Computed values

Al2AsSb (Pm), In-for-Al substitution (InAl) (site 1 of 6), 1 out of 12; optB88-vdW (remark: doubtful: it includes the strain energy of another functional's geometry); substitution energy E_sub: 0.7 eV
BeCdSe2 (100) surface (Pna2_1), 10.1 Å thick; hybrid DFT (HSE06); calculated E_g (direct): 2.912 eV
RuNi2Cu (Cm), Pt-for-Cu substitution (PtCu), 1 out of 9; DFT-PBEsol (remark: doubtful); net spin magnetization integrated over the cell: 6.098 Bohr magnetons
Mo3VS3Se5 (P3m1); HSE06+D3(BJ); density of states within about 0.4 eV of the Fermi energy: 0.104 states/eV per atom; spin polarisation in the vicinity of the Fermi level: 20.91 %; highest spin moment of any atom: 1.181 Bohr magnetons
Pb5STe4 (Immm); GFN1-xTB (tight binding); bulk elastic modulus: 97 GPa
Ta4RuRh3Ga2Al2 (Imm2); SevenNet-l3i5 (machine-learned potential); maximum phonon frequency at Γ (simulation cell): 330.6 cm^-1; enthalpy of mixing ΔH_mix from the P-6m2 end members Ta2Rh2GaAl and Ta2Ru2GaAl: 1.925 meV atom⁻¹
Ni4InAuZn2 (Cmmm); DFT (r2SCAN); density of states within about 0.4 eV of the Fermi energy: 0.473 states/eV per atom
Hf2CrSi2 (P4/mbm), Ti-for-Cr substitution (TiCr), 1 out of 6; N12; substitution energy E_sub: -0.7 eV
La3NiSi3 (Imm2); EV93; density of states within about 0.2 eV of the Fermi energy: 0.803 states/eV per atom
NbRu3Ge2 (P4/mmm), (101) surface, 8.6 Å film; hybrid DFT (HSE06); E_vac − E_F: 4.3 eV
Ir8Mg5CdSi2 (Amm2); MACE-MPA-0 (machine-learned potential); atomic volume: 15 Å^3/atom
CaLaAl2Si2 (C2/m); DFT (r2SCAN); density of states within about 0.4 eV of the Fermi energy: 0.412 states/eV per atom; polycrystalline shear modulus in the Voigt-Reuss-Hill approximation: 49.58 GPa; Hill Young's modulus E_H: 119.4 GPa; Hill-averaged Poisson ratio: 0.204; longitudinal wave velocity of the polycrystalline aggregate: 6.161 km s⁻¹; speed of sound (shear waves, polycrystal): 3.757 km s⁻¹
CdHg4Te5 (100) surface (I-4m2), 6.9 Å thick; DFT (r2SCAN); electron affinity χ: 4.1 eV
Ru3Ir2 (P-6m2), Au-for-Ir substitution (AuIr) (site 1 of 2), with 25% gold; DFT (r2SCAN); a-axis lattice constant: 2.726 Å; lattice constant c: 21.93 Å; average distance from the dopant site to its 12 nearest neighbors: 2.805 Å; relative change in volume per atom: 2.466 %
InCrO3 (Pnma); DFT (r2SCAN) (remark: not the ground state); atomic volume: 11 Å^3/atom
HfZr2Pd4As4 (P1), neutral Pd vacancy (site 1 of 4), 33-atom cell, from the pure elements; hybrid DFT (HSE06) (remark: doubtful: it includes the strain energy of another functional's geometry); ΔE_f: 1.7 eV